Within PBEsol, the Co3FeGe(010) surface (space group Cmcm, #63) (14.1 Å thick film) (remark: doubtful) is found to have an electronic density of states near the Fermi level (within about 0.2 eV) of 0.712 states/eV per atom.

The (100) surface of TiTa8 (space group I4/mmm) (9.8 Å film) was studied in HSE06, where its electronic density of states near the Fermi level (within about 0.2 eV) equals 0.682 states/eV per atom.

Within r2SCAN, the RuTa8(110) surface (space group I4/mmm, #139) (6.9 Å thick film) is found to have an electronic density of states near the Fermi level (within about 0.2 eV) of 1.056 states/eV per atom.

the Fe4Pt(110) surface (space group I4/m, #87) (9.2 Å thick film) was studied in PBEsol, where its electronic density of states near the Fermi level (within about 0.2 eV) equals 0.975 states/eV per atom, its spin polarization around the Fermi energy equals -53.72 % and its maximum atom-resolved spin moment equals 2.966 μ_B.

the NiSb2(001) surface (space group Pa-3, #205) (12.4 Å thick film) was studied in LDA, where its electronic density of states near the Fermi level (within about 0.2 eV) equals 0.424 states/eV per atom.

Within LDA, Cd2Pr (space group P6/mmm, #191) is found to have an electronic density of states near the Fermi level (within about 0.2 eV) of 1.808 states/eV per atom, an average Fermi velocity of 1.238 10⁵ m/s, a spin polarization around the Fermi energy of 77.89 % and a maximum atom-resolved spin moment of 2.831 μ_B.

Within HSE06, the AlMgScY(110) surface (space group F-43m, #216) (7.5 Å thick film) is found to have an electronic density of states near the Fermi level (within about 0.2 eV) of 0.490 states/eV per atom.

CoFe6 (space group I4/mmm, #139) was studied in PBEsol, where its electronic density of states near the Fermi level (within about 0.2 eV) equals 0.809 states/eV per atom, its spin polarization around the Fermi energy equals 33.61 % and its maximum atom-resolved spin moment equals 2.589 μ_B.

Within r2SCAN, the Au2Ge2Sr(110) surface (space group P4/nmm, #129) (6.7 Å thick film) is found to have an electronic density of states near the Fermi level (within about 0.2 eV) of 0.550 states/eV per atom.

Within LDA, a sheet of TaSn3S2Se6 (space group P2/m) (2 layers) is found to have an electronic density of states near the Fermi level (within about 0.2 eV) of 0.165 states/eV per atom.

the GaZr2(10-10) surface (space group P63/mmc, #194) (16.7 Å thick film) was studied in r2SCAN+D3(BJ), where its electronic density of states near the Fermi level (within about 0.2 eV) equals 1.122 states/eV per atom.

Within HSE06, the (001) surface of Np (space group Pnma) (3.5 Å film) is found to have an electronic density of states near the Fermi level (within about 0.2 eV) of 1.123 states/eV per atom.

the Ba6IrO2(010) surface (space group C2/m, #12) (4.4 Å thick film) was studied in HSE06, where its electronic density of states near the Fermi level (within about 0.2 eV) equals 0.596 states/eV per atom.

the MnRuTa2(110) surface (space group P4/mmm, #123) (8.7 Å thick film) was studied in LDA (VWN), where its electronic density of states near the Fermi level (within about 0.2 eV) equals 0.695 states/eV per atom and its maximum atom-resolved spin moment equals 0.000 μ_B.

Within r2SCAN+D3(BJ), a sheet of NbW2S5Te (space group Cm) (2 layers) is found to have an electronic density of states near the Fermi level (within about 0.2 eV) of 0.333 states/eV per atom.

Within HISS, the Cu2PdY3(110) surface (space group P4/mmm, #123) (9.7 Å thick film) is found to have an electronic density of states near the Fermi level (within about 0.2 eV) of 0.656 states/eV per atom.